DFT results

monoclinic Sn5Te (No. 12); DFT-PBEsol; volume 26.5 Å³/atom
rhombohedral CO2 (No. 166), at 3 GPa; QSGW; computed smallest direct gap 13.19 eV